1. bare, unpassivated (001) surface of the monoclinic polymorph of HfO2, surface O atom (bonded to Hf, and to C of the adsorbate; 0.6 Å above the adsorbate-free surface's top heavy atom) beside intact adsorbed Mo(CO)6, θ = 0.95 nm⁻²: r²SCAN ΔSCF on r²SCAN+rVV10 geometries (remark: its lab check passed, but had no case like this; the surface is metastable, as it has a lower form; a bond of the surface opens) core-level O 1s binding energy (from the vacuum level of the adsorbate-free surface, calibrated to one measured line) 537.29 eV, core-level O 1s binding-energy shift (relative to the substrate's own line) 1.24 eV, initial-state part of the O 1s shift (relative to the substrate's own line) 0.81 eV, final-state (screening) part of the O 1s shift (relative to the substrate's own line) 0.43 eV
2. α-cristobalite SiO2 (101) with silanol number α_OH = 4.9 nm⁻² (single silanols), surface O atom (bonded to Si, and to Hf of the adsorbate; 0.3 Å below the adsorbate-free surface's top heavy atom) beside the adsorbed product of the step O-HfCl3* + AcOH → O-HfCl2(OAc)* + HCl (earlier: HfCl4 binds at O-H and loses Cl as HCl), θ = 0.61 nm⁻²: PBEsol ΔSCF on r²SCAN+rVV10 geometries (remark: its lab check passed, but had no case like this; the product may have lower forms) core-level O 1s binding energy (from the vacuum level of the adsorbate-free surface, calibrated to one measured line) 537.12 eV, core-level O 1s binding-energy shift (relative to the substrate's own line) -0.82 eV
3. non-crystalline Al2O3 carrying 7.2 OH per nm² of surface, surface O atom (bonded to 3 Al, and to Hf of the adsorbate; 1.9 Å below the adsorbate-free surface's top heavy atom) beside intact adsorbed Hf(OiPr)4, θ = 0.45 nm⁻²: PBEsol ΔSCF on r²SCAN+rVV10 geometries (remark: its lab check passed, but had no case like this; one small patch, and a learned potential made the glass; the surface is metastable, as it has a lower form) core-level O 1s binding energy (from the vacuum level of the adsorbate-free surface, calibrated to one measured line) 535.81 eV, core-level O 1s binding-energy shift (relative to the substrate's own line) -0.23 eV